First-principles data

At the harmonic transition-state theory on rev-vdW-DF2 level, the reaction Rh(EtCp)(chd)* → Rh(cyclo[CH2CHCHCHCHCH])(EtCp)* + H* on Rh(111) precovered with 10.2 H per nm² (1.57 nm² cell, chd: 1,3-cyclohexadiene) (remark: this method missed its lab check on clean surfaces' barriers; any barrier to entering the layer is left out; may be too fast, as any rise to the separated fragments isn't counted) shows a log₁₀ of the reaction probability per gas-surface collision at 300 °C, without blocking by the layer of 0.0.